Calculated properties

| Crystal | Case | Functional | Remark | Log10 of the desorption rate constant in s⁻¹ (200 °C) | Log10 of the desorption rate constant in s⁻¹ (300 °C) | Log10 of the desorption rate constant in s⁻¹ (400 °C) |
|---|---|---|---|---|---|---|
| SiF3N(CH3)2 on Si-terminated CoSi2(111) | - | detailed balance with unit sticking on rev-vdW-DF2 | this method missed its lab check on binding energies | 12.4 | 13.2 | 13.7 |
| Al(N(CH3)2)2(iPr-amd) adsorbed on Al/Co-terminated CoAl(110) | iPr-amd: N,N'-diisopropylacetamidinate | detailed balance with unit sticking on rev-vdW-DF2 | this method missed its lab check on binding energies | 2.2 | 5.7 | 8.1 |